[EAM (force field)] CoAgCu (space group P3m1, no. 156), -3% (0001) biaxial strain: strain energy = 19.24 meV/atom, half-trace of the in-plane stress tensor (compression negative) = -8.014 GPa
[PET-OMat-S (machine-learned potential)] Ag5In3Sb4 (space group Pmm2, no. 25), applied [001]–[010] shear of +3.6%: strain energy = 1.411 meV/atom, shear component of the stress tensor = 0.472 GPa
[PET-OMat-S (machine-learned potential)] BaSrTi2O6 (space group Cm, no. 8), applied [100]–[010] shear of +3%: strain energy = 0.336 meV/atom, shear component of the stress tensor = 0.313 GPa
[PET-OMat-S (machine-learned potential)] Ag7Cd (space group Cmmm), -2% biaxial strain in the (010) plane: strain energy = 3.543 meV/atom, half-trace of the in-plane stress tensor (compression negative) = -1.557 GPa
[GFN1-xTB (tight binding)] zincblende BP (space group F-43m, no. 216), uniaxial strain ∥ [110]: -3%, transverse dimensions constant: strain energy = 12.72 meV/atom, uniaxial stress (tension positive) = -11.72 GPa
[Tersoff (force field)] 4H-SiC, +2.4% (0001) biaxial strain: strain energy = 20.98 meV/atom, half-trace of the in-plane stress tensor (compression negative) = 12.93 GPa
[PET-MAD-S 1.6 (machine-learned potential)] BaSrPb2O6 (space group Imm2), +3% shear strain between [100] and [010]: strain energy = 1.736 meV/atom, shear component of the stress tensor = 1.217 GPa
[PET-OMAD-S (machine-learned potential)] ZrMoN2 (space group P3m1, no. 156), applied [0001]–[1-100] shear of +1.12%: strain energy = 0.746 meV/atom, shear component of the stress tensor = 1.936 GPa
[r2SCAN meta-GGA] ScOs2 (space group P63/mmc), +1.5% uniaxial strain along [1-100] (remark: doubtful: the k-mesh, or the interpolation on it, may be too coarse): strain energy = 2.328 meV/atom, uniaxial stress (tension positive) = 2.572 GPa
[DFT (PBEsol)] ordered In0.25Al0.75N (space group P3m1, no. 156), -1.5% (0001) biaxial strain: strain energy = 6.439 meV/atom, half-trace of the in-plane stress tensor (compression negative) = -5.897 GPa
[SevenNet-0 (machine-learned potential)] betaII-Li3VO4, -0.8% uniaxial strain parallel to [010]: strain energy = 0.160 meV/atom, uniaxial stress (tension positive) = -0.565 GPa
[PET-OMAD-S+D3(BJ) (machine-learned potential)] HfZr2SnS8 (space group C2/m, no. 12), -3% (001) biaxial strain: strain energy = 14.41 meV/atom, half-trace of the in-plane stress tensor (compression negative) = -3.843 GPa
[DFT (PBEsol)] ordered Ga0.5Al1.5O3 (space group R-3, no. 148), -1.5% uniaxial strain parallel to [0001]: strain energy = 2.100 meV/atom, uniaxial stress (tension positive) = -4.401 GPa
[PET-OMat-S (machine-learned potential)] Cd5ZnS3Se3 (space group P3m1, no. 156), +0.5% (0001) biaxial strain: strain energy = 0.338 meV/atom, half-trace of the in-plane stress tensor (compression negative) = 0.398 GPa
[DFT-LDA] ZrHf2TiS8 (space group C222, no. 21), uniaxial strain ∥ [001]: +3%, transverse dimensions constant: strain energy = 9.799 meV/atom, uniaxial stress (tension positive) = 4.926 GPa
[PET-MAD-S 1.6 (machine-learned potential)] Sn3GeO8 (space group Immm), +1.5% uniaxial strain along [010]: strain energy = 2.693 meV/atom, uniaxial stress (tension positive) = 4.916 GPa
[DFT (PBEsol)] wurtzite AlSb (space group P63mc), +2.4% biaxial strain in the (11-20) plane: strain energy = 11.20 meV/atom, half-trace of the in-plane stress tensor (compression negative) = 2.516 GPa
[DFT (PBE)] ZnSnCTe (space group I2_12_12_1, no. 24), +1% (001) biaxial strain: strain energy = 1.604 meV/atom, half-trace of the in-plane stress tensor (compression negative) = 1.154 GPa
[MACE-MPA-0 (machine-learned potential)] CdMnTe2 (space group P-3m1, no. 164), -2% uniaxial strain parallel to [0001]: strain energy = 1.403 meV/atom, uniaxial stress (tension positive) = -0.832 GPa
[DFT-LDA] Sb2Se2Te (space group R-3m), +3% biaxial strain in the (0001) plane: strain energy = 11.96 meV/atom, half-trace of the in-plane stress tensor (compression negative) = 2.345 GPa
[rigid-ion Morse (force field)] SrFe2ZrO6 (space group Imm2, no. 44), +1% (001) biaxial strain: strain energy = 1.814 meV/atom, half-trace of the in-plane stress tensor (compression negative) = 2.486 GPa
[r2SCAN meta-GGA] SrPd2As2 (space group I4/mmm, no. 139), +3% (001) biaxial strain: strain energy = 13.06 meV/atom, half-trace of the in-plane stress tensor (compression negative) = 3.456 GPa
[MACE-MPA-0 (machine-learned potential)] MgZnSiO4 (space group Imma, no. 74), uniaxial strain ∥ [010]: +2.4%, transverse dimensions constant: strain energy = 4.549 meV/atom, uniaxial stress (tension positive) = 6.031 GPa
[PET-MAD-S 1.6 (machine-learned potential)] Hf3AuZn2 (space group P-3m1, no. 164), +3% uniaxial strain parallel to [0001]: strain energy = 4.126 meV/atom, uniaxial stress (tension positive) = 2.234 GPa